Calculated properties

GeSi₂N₄(010) slab in P2₁/m, t_film = 7.4 Å by HSE06@PBE => electron affinity (EA) 4.38 eV
R8 Ge(101̄0) slab, 6.4-Å-thick slab passivated with hydrogen by DFT (PBEsol) => electron affinity (EA) 3.90 eV